First-principles data

Formula	Symmetry	Functional	E_form [eV per atom]
C₆H₂₈N₆S₆Ge₂	#2	MACE-MPA-0 (machine-learned potential)	-0.39
MoNi4	I4/m	SevenNet-0 (machine-learned potential)	-0.14